DFT results

At the DFT-PBEsol level, orthorhombic CsNbTeO₆ [Imma] shows a shear modulus G of 86 GPa and a Young's modulus of 208 GPa.
At the DFT-r2SCAN level, monoclinic Pt₂Sc₂O₇ [C2/c] shows a D_calc of 7.24 g/cm3, an energy above the convex hull of competing phases of 96 meV per atom and a cohesive energy per atom of 5.63 eV/atom.
At the DFT-r2SCAN level, the (100) cubic Ca₃Rh₄Ge₁₃ surface [Pm3̄n] (alternative termination) shows a γ_surf of 0.90 J m⁻².
At the r2SCAN+U with independent particles and HSE06's gap, at long wavelengths level, monoclinic MgFe₂O₃ [C2/c] (gap: HSE06, wavelength: 589, thickness: 500) shows a long-wavelength refractive index (IPA) of 2.04 and a Δn(ω→0) in the IPA of 0.036. As measured, MgFe2O3 (phase not stated) has a refractive index of 2.12 (at 589 nm).